First-principles data

A Ga atom (neighbours O at 1.83, 1.85, 1.86 and 1.89 Å; nearest metal In at 3.00 Å; 3.92 Å from the defect) at an O vacancy holding one H (charge 0; as H on metal; the missing O was bonded to 2 In, 1 Ga and 1 Zn; nearest metals Ga at 1.8 Å, Zn at 2.0 Å, In at 2.3 Å, In at 3.6 Å and In at 3.7 Å) in amorphous InGaZnO4 quenched at 270 K/ps was studied in r2SCAN (remark: not checked against measurements; a learned potential made the glass; this method's Ga and In couplings were 30 to 70% too small in two measured radicals; the isotropic part lacks core polarization; this form is never the stable one in HSE06), where its Ga-69 isotropic HFCC equals 71.9 MHz, its principal value of A(⁶⁹Ga) with the smallest magnitude equals 68.8 MHz, its principal value of A(⁶⁹Ga) with the second-largest magnitude equals 69.7 MHz and its largest-magnitude ⁶⁹Ga A-tensor principal component equals 77.1 MHz.
Within r²SCAN-D4//ωB97X-D3(BJ), the gas-phase abstraction Ru(chd)(CO)3 + F → Ru(cyclo[CH2CHCHCHCHCH])(CO)3 + HF (chd: 1,3-cyclohexadiene) (remark: the same calculation in ωB97M-V missed its lab check on transition metals' reaction enthalpies) is found to have an enthalpy change of the reaction at 298 K of -210.1 kJ/mol.
the transition state for diffusion of O into the Co/Si-terminated CoSi2(110) surface (the most weakly bound atom of an adsorbed layer of 9.9 O atoms/nm² (8 per cell), with the others left on the surface, between its most stable site up to 2.15 Å deep and that 2.15 to 4.3 Å deep) was studied in rev-vdW-DF2, where its max. host atom displacement (combined effect of all O in the cell) equals 1.00 Å and its energy needed to deform the host lattice to accommodate all O atoms in the cell equals 6.05 eV.
A Si atom (bonded to N and 3 C; one of 2 alike) of intact adsorbed SiMe3(NHSiMe3) on fluorinated monoclinic HfO2(001) with 7.6 × 10¹⁴ bridging F atoms/cm² (adsorbate coverage of 0.95 per nm²) was studied in PBEsol ΔSCF on r²SCAN+rVV10 geometries (remark: not checked against measurements; one of several forms of this termination; the surface is metastable, as it has a lower form), where its shift in Si 2p3/2 binding energy relative to Si bonded to N and 3 C in SiMe3(NHSiMe3) gas equals 0.05 eV.
the reaction EtCpH* → (EtCp)* + H* on Ni/Si-terminated NiSi(111) precovered with 1.9 (EtCp) per nm² (1.54 nm² cell, EtCpH: 1-ethylcyclopentadiene) was studied in harmonic transition-state theory on RPBE//rev-vdW-DF2, where its log₁₀(k_−1/s⁻¹), reverse step, per site with θ = 1 for each reacting adsorbate, T = 300 °C equals 1.3.
Within rev-vdW-DF2, SiHCl2 adsorbed on Si-terminated tetragonal WSi2(112) precovered with 4.8 CH3 per nm² (1.24 nm² cell) (remark: the surface itself rearranges; the layer rearranges into a higher form than its reference, and a lower one may exist) is found to have a smallest bond length between Si of the adsorbate and W of the surface of 2.56 Å, a shortest bond between an Si atom of the adsorbate and an Si atom of the surface of 2.80 Å, a length of the Cl–Si bond in the adsorbed state of 2.14 Å and a length of the Si–H bond in the adsorbed state of 1.50 Å.
the gas-phase ligand exchange TaHCl4 + BH3 → TaH2Cl3 + BH2Cl was studied in ωB97X-D3(BJ), where its d(Ta-Cl) for the reacting bond of reactant 1 equals 2.27 Å, its Ta-Cl Mayer BO (reacting bond, reactant 1) equals 1.20, its Ta Hirshfeld charge (first reactant) equals 0.58 e, its d(B–H) of the reacting bond in the second reactant equals 1.20 Å, its Mayer bond order in reactant 2 of the B–H bond involved in the reaction equals 0.98 and its q(B) (Hirshfeld, second reactant) equals 0.18 e.
an O vacancy near the interface of amorphous SiO2 on rutile SnO2(101) (1.9 Å into the rutile SnO2 from interface 1, total charge 0, reaction: the O vacancy + H2 → 2 H on its cations) was studied in r2SCAN (remark: one path at one site in one model; the H2 is bound to the site; not checked against measurements), where its EIS − E(site⁰) − E(H2, gas) equals 1.34 eV, its ETS − E(site⁰) − E(H2, gas) equals 1.46 eV and its EFS relative to neutral site + H2(g) equals -0.02 eV.